Task: estimate the r2SCAN+rVV10 result for the polar Pca2₁ phase of Hf$_{0.5}$Zr$_{0.5}$O$_{2}$ with 6.25 cat.% Ti (-1% biaxially strained (001) film, disorder represented by a single Hf$_{15}$Zr$_{15}$Ti$_{2}$O$_{64}$ SQS, concerted polarization flip via Pbcm as the oxygens pass between cations from one side of their plane to the other).
Answer: average displacement of the anions with respect to the cations 0.682 angstrom and effective charge per anion over the polarisation reversal path -2.00 e